Simulation summary

Y2Te2S [Ibam]
functional: HSE06
theoretical band gap Eg: 0.55 eV

Sc2ZrRu5Si2 [P4/mbm]
functional: r2SCAN
formation energy: -0.74 eV per atom